DFT results

Calculations on trigonal RbCrS2O8 (P-3) (for T = 300 K) with r²SCAN+U yield a lattice thermal conductivity (a) of 3.0 W/(m K), a lattice thermal conductivity (b) of 3.0 W/(m K) and a lattice thermal conductivity (c) of 0.94 W/(m K).
Calculations on tetragonal NaI3O8 (P-4) with r2SCAN yield a largest Pockels coefficient of 18.6 pm/V, a largest n3r of 129 pm/V and a largest n3r over the permittivity along the field of 8.46 pm/V.
Calculations on rhombohedral scandium chromium vanadium oxide Sc2CrVO6 (R3) with PBEsol+U yield an elastic constant (C15) of -7.2 GPa.
With r2SCAN, we obtain for monoclinic calcium molybdenum oxide Ca2MoO5 (C2) (for T = 300 K) a lattice thermal conductivity within one 100 nm grain (a) of 4.2 W/(m K), a lattice thermal conductivity within one 100 nm grain (b) of 2.8 W/(m K) and a lattice thermal conductivity within one 100 nm grain (c) of 4.4 W/(m K).